First-principles data

With r2SCAN+rVV10 with HSE06 band edges, we obtain for P63/mmc Sm(0001) on F-43m CdTe(110) (remark: this method failed a lab check: a barrier's change between two metals on one substrate; 4f levels left out) an electron injection barrier of 0.15 eV and a hole injection barrier of 1.14 eV.